Calculated properties

With RPBE//r2SCAN+rVV10, we obtain for the etch step (*Si)(*SiH)2SiF + HF(g) + HF(g) → (*SiH)2SiF2 + *SiH + HF(g) (HF breaking the Si-Si back bond, with a second HF as the proton's relay) on Si(110):H (1 H per top Si) (1.25 nm² slab model) (remark: r2SCAN+rVV10 missed its lab check on barriers) an activation barrier (from the adsorbed state) of 1.99 eV, a transition-state energy (relative to the separated reactants) of 1.68 eV and a reverse barrier (from an intermediate) of 2.40 eV.